DFT results

| Compound | Space group | System | Method | Defect formation energy [eV] |
|---|---|---|---|---|
| LaYGa2 | P4/mmm | neutral La vacancy, 32-atom cell, from the pure elements | PET-OMat-S (machine-learned potential) | 1.75 |
| SnSc2Mg | No. 123 | point defect Mg(Sn)^0, 32 atoms per supercell, pure elements as reference | MACE-MPA-0 (machine-learned potential) | 1.65 |